With r2SCAN meta-GGA, we obtain for Re at the Σ5 (310)[001] symmetric tilt grain boundary in bcc Mo (substituting for Mo 2.1 Å from the boundary plane, one solute atom per 0.78 nm²) (remark: this method missed its lab check) a solute binding energy relative to a substitutional site in bulk Mo, negative if bound of -0.13 eV.